Simulation summary

AgCuPSe4 (space group I-4) / r²SCAN+rVV10 / r.m.s. amplitude of thermal vibration of Ag along the c-axis at T = 298 K: 0.253 Å / rms displacement of Ag perpendicular to c at 298 K: 0.151 Å / r.m.s. amplitude of thermal vibration of Cu along the c-axis at T = 298 K: 0.163 Å / rms displacement of Cu perpendicular to c at 298 K: 0.144 Å / r.m.s. amplitude of thermal vibration of P along the c-axis at T = 298 K: 0.119 Å / rms displacement of P perpendicular to c at 298 K: 0.130 Å
MnRhTiS₄ (space group #8) / DFT-r2SCAN / RMS atomic displacement (Mn, a axis, 298 K): 0.097 Å / rms displacement u_rms of Mn along [010] at T = 298 K: 0.103 Å / r.m.s. amplitude of thermal vibration of Mn along the c-axis at T = 298 K: 0.107 Å / RMS atomic displacement (Rh, a axis, 298 K): 0.081 Å / rms displacement u_rms of Rh along [010] at T = 298 K: 0.075 Å / r.m.s. amplitude of thermal vibration of Rh along the c-axis at T = 298 K: 0.083 Å
CHN₅O₃ (space group #9) / r²SCAN+rVV10 / RMS atomic displacement (C, a axis, 298 K): 0.132 Å / rms displacement u_rms of C along [010] at T = 298 K: 0.131 Å / r.m.s. amplitude of thermal vibration of C along the c-axis at T = 298 K: 0.126 Å / RMS atomic displacement (H, a axis, 298 K): 0.167 Å / rms displacement u_rms of H along [010] at T = 298 K: 0.191 Å / r.m.s. amplitude of thermal vibration of H along the c-axis at T = 298 K: 0.198 Å
ZnIn₂Se₂S₂ (space group #5) / r²SCAN+rVV10 / RMS atomic displacement (Se, a axis, 298 K): 0.109 Å / rms displacement u_rms of Se along [010] at T = 298 K: 0.113 Å / r.m.s. amplitude of thermal vibration of Se along the c-axis at T = 298 K: 0.111 Å / RMS atomic displacement (S, a axis, 298 K): 0.105 Å / rms displacement u_rms of S along [010] at T = 298 K: 0.111 Å / r.m.s. amplitude of thermal vibration of S along the c-axis at T = 298 K: 0.111 Å
SbP₅ (space group #8) / r²SCAN+rVV10 / RMS atomic displacement (Sb, a axis, 298 K): 0.123 Å / rms displacement u_rms of Sb along [010] at T = 298 K: 0.107 Å / r.m.s. amplitude of thermal vibration of Sb along the c-axis at T = 298 K: 0.148 Å / RMS atomic displacement (P, a axis, 298 K): 0.116 Å / rms displacement u_rms of P along [010] at T = 298 K: 0.097 Å / r.m.s. amplitude of thermal vibration of P along the c-axis at T = 298 K: 0.145 Å
Al₄GeS₇ (space group #31) / DFT-r2SCAN / RMS atomic displacement (Al, a axis, 298 K): 0.107 Å / rms displacement u_rms of Al along [010] at T = 298 K: 0.107 Å / r.m.s. amplitude of thermal vibration of Al along the c-axis at T = 298 K: 0.110 Å / RMS atomic displacement (Ge, a axis, 298 K): 0.133 Å / rms displacement u_rms of Ge along [010] at T = 298 K: 0.133 Å / r.m.s. amplitude of thermal vibration of Ge along the c-axis at T = 298 K: 0.111 Å
ZnMnS2 (space group P3m1) / DFT-r2SCAN / r.m.s. amplitude of thermal vibration of Zn along the c-axis at T = 298 K: 0.113 Å / rms displacement of Zn perpendicular to c at 298 K: 0.109 Å / r.m.s. amplitude of thermal vibration of Mn along the c-axis at T = 298 K: 0.108 Å / rms displacement of Mn perpendicular to c at 298 K: 0.118 Å / r.m.s. amplitude of thermal vibration of S along the c-axis at T = 298 K: 0.100 Å / rms displacement of S perpendicular to c at 298 K: 0.104 Å
RbVO₂(IO₃)₂ (space group #2) / DFT-r2SCAN / RMS atomic displacement (Rb, a axis, 298 K): 0.151 Å / rms displacement u_rms of Rb along [010] at T = 298 K: 0.155 Å / r.m.s. amplitude of thermal vibration of Rb along the c-axis at T = 298 K: 0.155 Å / RMS atomic displacement (V, a axis, 298 K): 0.090 Å / rms displacement u_rms of V along [010] at T = 298 K: 0.115 Å / r.m.s. amplitude of thermal vibration of V along the c-axis at T = 298 K: 0.126 Å
GaAl₂P₃ (space group #9) / DFT-r2SCAN / RMS atomic displacement (Ga, a axis, 298 K): 0.084 Å / rms displacement u_rms of Ga along [010] at T = 298 K: 0.083 Å / r.m.s. amplitude of thermal vibration of Ga along the c-axis at T = 298 K: 0.083 Å / RMS atomic displacement (Al, a axis, 298 K): 0.083 Å / rms displacement u_rms of Al along [010] at T = 298 K: 0.082 Å / r.m.s. amplitude of thermal vibration of Al along the c-axis at T = 298 K: 0.083 Å
Ga₂Te₂S (space group #9) / r²SCAN+rVV10 / RMS atomic displacement (Ga, a axis, 298 K): 0.116 Å / rms displacement u_rms of Ga along [010] at T = 298 K: 0.111 Å / r.m.s. amplitude of thermal vibration of Ga along the c-axis at T = 298 K: 0.112 Å / RMS atomic displacement (Te, a axis, 298 K): 0.111 Å / rms displacement u_rms of Te along [010] at T = 298 K: 0.107 Å / r.m.s. amplitude of thermal vibration of Te along the c-axis at T = 298 K: 0.103 Å
Cu₂ZnSiTe₂Se₂ (space group #5) / DFT-r2SCAN / RMS atomic displacement (Cu, a axis, 298 K): 0.126 Å / rms displacement u_rms of Cu along [010] at T = 298 K: 0.126 Å / r.m.s. amplitude of thermal vibration of Cu along the c-axis at T = 298 K: 0.124 Å / RMS atomic displacement (Zn, a axis, 298 K): 0.118 Å / rms displacement u_rms of Zn along [010] at T = 298 K: 0.116 Å / r.m.s. amplitude of thermal vibration of Zn along the c-axis at T = 298 K: 0.116 Å
GaPSe₃S (space group #1) / r²SCAN+rVV10 / RMS atomic displacement (Se, a axis, 298 K): 0.105 Å / rms displacement u_rms of Se along [010] at T = 298 K: 0.117 Å / r.m.s. amplitude of thermal vibration of Se along the c-axis at T = 298 K: 0.124 Å / RMS atomic displacement (S, a axis, 298 K): 0.122 Å / rms displacement u_rms of S along [010] at T = 298 K: 0.101 Å / r.m.s. amplitude of thermal vibration of S along the c-axis at T = 298 K: 0.099 Å
Co3N (space group P6322) / DFT-r2SCAN / r.m.s. amplitude of thermal vibration of Co along the c-axis at T = 298 K: 0.069 Å / rms displacement of Co perpendicular to c at 298 K: 0.069 Å / r.m.s. amplitude of thermal vibration of N along the c-axis at T = 298 K: 0.067 Å / rms displacement of N perpendicular to c at 298 K: 0.069 Å
InSnVF₆ (space group #1) / r²SCAN+U+rVV10 / RMS atomic displacement (V, a axis, 298 K): 0.135 Å / rms displacement u_rms of V along [010] at T = 298 K: 0.112 Å / r.m.s. amplitude of thermal vibration of V along the c-axis at T = 298 K: 0.117 Å / RMS atomic displacement (F, a axis, 298 K): 0.158 Å / rms displacement u_rms of F along [010] at T = 298 K: 0.157 Å / r.m.s. amplitude of thermal vibration of F along the c-axis at T = 298 K: 0.159 Å
CsV₃O₆(SeO₃)₂ (space group #173) / DFT-r2SCAN / r.m.s. amplitude of thermal vibration of Cs along the c-axis at T = 298 K: 0.162 Å / rms displacement of Cs perpendicular to c at 298 K: 0.130 Å / r.m.s. amplitude of thermal vibration of V along the c-axis at T = 298 K: 0.100 Å / rms displacement of V perpendicular to c at 298 K: 0.079 Å / r.m.s. amplitude of thermal vibration of Se along the c-axis at T = 298 K: 0.085 Å / rms displacement of Se perpendicular to c at 298 K: 0.097 Å
monoclinic dicopper tin trisulfide / DFT-r2SCAN / RMS atomic displacement (Cu, a axis, 298 K): 0.129 Å / rms displacement u_rms of Cu along [010] at T = 298 K: 0.128 Å / r.m.s. amplitude of thermal vibration of Cu along the c-axis at T = 298 K: 0.127 Å / RMS atomic displacement (Sn, a axis, 298 K): 0.095 Å / rms displacement u_rms of Sn along [010] at T = 298 K: 0.096 Å / r.m.s. amplitude of thermal vibration of Sn along the c-axis at T = 298 K: 0.098 Å